Calculated properties

formula & space group & system & theory & remark & result \\
\hline
AuAlS2 & P2/c, No. 13 & - & HSE03 & - & calculated smallest direct gap 2.013 eV; hole mass (harmonic mean over directions) 0.361 m_e \\
V2CS & P63/mmc, No. 194 & Mg replacing vanadium (Mg(V)), sublattice concentration 1/16 & HSE & - & substitution energy 1.1 eV \\
TiMoS2Se2 & Pm & - & r²SCAN+rVV10 & - & density of states within about 0.4 eV of the Fermi level 0.237 states/eV per atom \\
CeCr4Mn3O12 & Im-3, No. 204 & - & GGA-PBEsol & not the ground state & spin polarisation near the Fermi level -64.27 %; largest spin moment on one atom 3.204 μB \\
Bi12SnO20 & I23, No. 197 & P replacing O (P(O)) (3-fold site), sublattice concentration 1/20 & GGA-PBEsol & - & net spin moment of the cell 1 μB; largest spin moment on one atom 0.502 μB \\
Hf2Zr2CN & Cmmm & - & GAM & - & density of states within about 0.2 eV of the Fermi level 0.479 states/eV per atom \\
RbKAgP & Amm2, No. 38 & neutral antisite Ag on the Rb sublattice (Ag(Rb)), periodic cell with 32 atoms & HSE & - & calculated widest gap near the Fermi level 1.440 eV; calculated gap between filled and empty levels 1.440 eV \\
ScHfN & P3m1, No. 156 & - & r²SCAN+SOC & doubtful: it includes the strain energy of another functional's geometry & formation energy -1.4 eV per atom \\
ScZr4N4 & I4/m, No. 87 & - & GGA-PBEsol & - & density of states within about 0.4 eV of the Fermi level 0.361 states/eV per atom \\
TiNb7Al4C4 & P3m1, No. 156 & - & HSE & - & bulk modulus 178 GPa \\
Ag5Cu4 & C2/m, No. 12 & - & GGA-PBEsol & - & density of states within about 0.4 eV of the Fermi level 0.295 states/eV per atom \\
Sr2PdNi3As4 & P-4m2, No. 115 & neutral vacant Ni site (Va(Ni)) (4-fold site), supercell size: 30 atoms, reference: pure elements & HSE & doubtful: it includes the strain energy of another functional's geometry & formation energy 0.4 eV \\
CaYCu2Ga4 & Amm2, No. 38 & - & SevenNet-0 (machine-learned potential) & - & bulk modulus 74 GPa \\
CuP4 & P21/c, No. 14 & - & LDA & - & density of states within about 0.2 eV of the Fermi level 0.345 states/eV per atom \\
WNi8 & I4/mmm, No. 139 & - & GGA-PBEsol & - & formation energy -0.1 eV per atom \\
TiCu2Al & P2/m, No. 10 & neutral antisite Al on the Cu sublattice (Al(Cu)) (next to 4 Al, 6 Cu and 2 Ti), supercell size: 36 atoms, reference: pure elements & r²SCAN & - & formation energy -0.6 eV \\
Sr2Ag & - & thin (101)-oriented layer, ≈10 Å thick, Sr → In substitution at the outermost Sr sites & SOGGA & doubtful & density of states within about 0.2 eV of the Fermi level 0.794 states/eV per atom \\
TiFe2Rh & F-43m & (110) surface, 4.2 Å film & vdW-DF & doubtful & work function 4.1 eV \\
Ba2CuZnO4 & P4/mmm & neutral H interstitial, 32-atom cell, from the pure elements & HSE & doubtful: it includes the strain energy of another functional's geometry & formation energy 0.6 eV \\
RhIn5 & I4/mcm, No. 140 & neutral vacant In site (Va(In)) (9-fold site), indium-rich, 24 atoms/cell & GGA-PBEsol & doubtful & formation energy 0.6 eV \\
MgLaPd2Al & P4/nmm, No. 129 & (100) slab, 12.8-Å-thick slab & HISS & doubtful: it includes the strain energy of another functional's geometry & surface energy 1.1 J/m² \\
La2PTe & R-3m, No. 166 & neutral H interstitial (H(i)), periodic cell with 28 atoms & r²SCAN & - & largest shift of a host atom 0.135 Å \\
Cd2Zn3O5 & R-3m, No. 166 & Hg replacing Cd (Hg(Cd)), sublattice concentration 1/8 & GGA-PBEsol & - & density of states within about 0.4 eV of the Fermi level 0.180 states/eV per atom \\
GeSi9C2 & Pmm2, No. 25 & Pb replacing Si (Pb(Si)) (site 2 of 9), sublattice concentration 1/36 & HSE & - & substitution energy 2.3 eV \\